DFT results

formula, system, theory, remark, aluminum 2p3/2 core-electron binding energy shift (ΔCEBE) from the same level in the substrate [eV], Al 2p3/2 initial-state shift vs. the substrate line [eV], final-state term of ΔE_B(Al 2p3/2) relative to the substrate peak [eV]
amorphous Al2O3 surface at a coverage of 7.2 OH per nm², "surface Al atom (bonded to 5 O, and to Cl of the adsorbate; 2.0 Å below the adsorbate-free surface's top heavy atom) beside intact adsorbed HfCl4, 0.90 nm⁻² coverage", r2SCAN ΔSCF on r2SCAN+rVV10 geometries, "its lab check passed, but had no case like this; one small patch, and a learned potential made the glass; the surface is metastable, as it has a lower form; a bond of the surface opens", 0.58, 0.65, -0.07